Calculated properties

HfSiC$_{2}$ [P3m1] was studied in PBEsol, where its a-axis length equals 3.296 Å and its lattice constant c equals 16.50 Å.

Within PBEsol, GeSi$_{2}$C$_{2}$Sn [Cm] is found to have an a-axis length of 11.40 Å, a lattice parameter b of 3.436 Å, a lattice constant c of 5.063 Å, a calculated density of 4.997 g/cm³, an avg. NN distance r$_{NN}$ of 2.018 Å and an angle β between the conventional lattice vectors a and c of 114.5 °.

Within PBE, Cd substituting for Cu in CuGaSSe [Cc] (under +0.75% of biaxial strain in the (001) plane ({001} on the underlying tetragonal axes), 25% Cd) is found to have an a-axis length of 7.865 Å, a lattice parameter b of 7.868 Å, a lattice constant c of 6.919 Å, a ⟨d$_{NN}$⟩ (dopant site, 4-fold coordination) of 2.598 Å and a ΔV$_{atom}$/V$_{atom}$ of 5.363 %.

Within r2SCAN, Cu at the Mg position in periclase (magnesium monoxide) (site fraction 1/16) is found to have an a-axis length of 4.197 Å, a ⟨d$_{NN}$⟩ (dopant site, 6-fold coordination) of 2.125 Å and a ΔV$_{atom}$/V$_{atom}$ of 0.171 %.